BeHg3SeTe3 [R3m] was studied in HSE06, where its theoretical bandgap equals 0.18 eV.

Within rVV10, HfAs2O6F2 [P-3m1, #164] is found to have a theoretical bandgap of 3.30 eV.

Hf2MoPt [Fm-3m, #225] was studied in TM, where its theoretical bandgap equals 0.00 eV.

Within HSE06, Ag2ZnF4 [I-4, #82] is found to have a theoretical bandgap of 3.31 eV.

Within HSE06, MgAl2HfO6 [R3, #146] is found to have a theoretical bandgap of 6.96 eV.

KBa2AgBr6 [R3, #146] was studied in r2SCAN+SOC, where its theoretical bandgap equals 3.72 eV.

Within MS-B86bl, Mn3PtN [P-4m2, #115] is found to have a theoretical bandgap of 0.00 eV.

In4Ga3As7 [R3m, #160] was studied in PBEsol, where its theoretical bandgap equals 0.00 eV.

Cl [P21/c] (at 3 GPa) was studied in r2SCAN+D3(BJ), where its theoretical bandgap equals 2.31 eV.

Au2InSi3 [P-4m2, #115] was studied in HSE06, where its theoretical bandgap equals 0.00 eV.

Within mTASK, ordered Mg0.5Zn0.5O [P63mc, #186] (under 3 GPa pressure) is found to have a theoretical bandgap of 3.47 eV. As measured, Mg0.5Zn0.5O (alloy) has a band gap of 4.5 eV (film, metastable solid solution).

Within HSE06, ZnSbSe [Pmn21, #31] is found to have a theoretical bandgap of 0.00 eV.

Within r2SCAN, Pd3B2 [R-3c, #167] is found to have a theoretical bandgap of 0.00 eV.

GaB2As2Sb [Imm2] was studied in PBEsol, where its theoretical bandgap equals 0.00 eV.

HfNb2MoO6 [R3, #146] (lattice fixed to that of HfV2MoO6) was studied in HSE06 (remark: doubtful: the cells may be in different spin or electronic states, so their differences needn't come from the stated change), where its theoretical bandgap equals 0.00 eV.

SiO2 [Ibam] (-2.4% uniaxial strain along [100]) was studied in DD-RSH-CAM, where its theoretical bandgap equals 10.83 eV. As measured, unstrained SiO2 (amorphous, fused silica) has a band gap of 9.0 eV (298 K).